Simulation summary

At the RPBE at r2SCAN's lattice level, interstitial fluorine adjacent to phosphorus on the silicon site in quartz (silica) in P3$_2$21, trigonal (C1 geometry, q = +1) shows an average distance between the defect P atom and 4 neighboring O atoms of 1.545 Å and a length of the defect's F-Si bond of 1.678 Å.